{"formula": "hydroxylated MgO(111) surface with 13.1 bridging OH groups per nm²", "case": "Mg atom (in HMgO; bonded to O, and to 3 O of the surface) of the adsorbed product of the step O-Mg(C5H5)* + H2O → O-Mg(OH)* + CpH (earlier: MgCp2 binds at O-H and loses Cp as CpH), coverage 1.09 per nm²", "xc": "HSE06 ΔSCF on r2SCAN+rVV10 geometries", "remark": "its lab check passed, but had no case like this; its calibration, in a metal, may not carry over; the product may have lower forms", "Mg 2p3/2 BE (vs. E_vac of the adsorbate-free surface, one-point calibration to experiment) [eV]": 52.47}